Compound; Space group; System; Method; Result
tetragonal ZnLaPt₂; P4/mmm, #123; -; DFT (r2SCAN); formation energy per atom -0.77 eV atom⁻¹
tetragonal ZnCdSe₂; P4̄m2, #115; +3% biaxial (001) strain at constant perpendicular cell length; Stillinger-Weber (force field); "E_strained − E_unstrained 19.24 meV per atom; mean in-plane normal stress in the tension-positive convention 3.888 GPa"